Calculated properties

compound & symmetry & theory & modulus of rigidity [GPa] & Young's modulus E [GPa] \\
\hline
MoRu3B4 & P-6m2 & DFT (r2SCAN) & 180 & 454 \\
cubic Cu$_3$Ge$_2$P$_6$Si$_3$ & I-43m, no. 217 & DFT (r2SCAN) & 56 & 137 \\
orthorhombic nickel dichromate & Cmcm, no. 63 & r²SCAN+U & 13 & 30 \\
rhombohedral zirconium vanadate & R-3, no. 148 & DFT (r2SCAN) & 17 & 37 \\
Bi2SnS4 & Pnma & DFT (r2SCAN) & 10 & 26 \\
MgBeS2 & I-42d & r²SCAN+rVV10 & 36 & 92 \\
cubic Ru$_4$Sc$_3$Sn & Im-3m, no. 229 & DFT-PBEsol & 76 & 199 \\
rhombohedral La$_7$Mo$_6$O$_{30}$Sc & R-3, no. 148 & r²SCAN+U & 57 & 145 \\
orthorhombic O$_8$Os$_3$ & Cmmm, no. 65 & r²SCAN+rVV10 & 102 & 269 \\
orthorhombic AlHO & Cmmm, no. 65 & DFT (r2SCAN) & 96 & 233 \\
rhombohedral C$_3$LiN$_{15}$Na$_8$ & R3m, no. 160 & DFT (r2SCAN) & 15 & 39 \\
VO(PO4) & P4/nmm & DFT (r2SCAN) & 40 & 99 \\
HfTaCo4 & F-43m & DFT (r2SCAN) & 87 & 228 \\
orthorhombic AsIZn$_2$ & Pna2$_1$, no. 33 & DFT (r2SCAN) & 18 & 47 \\
Be5Se4S & I-4m2 & r²SCAN+rVV10 & 59 & 145 \\
hexagonal FePd$_3$ & P6$_3$/mmc, no. 194 & DFT (r2SCAN) & 62 & 169 \\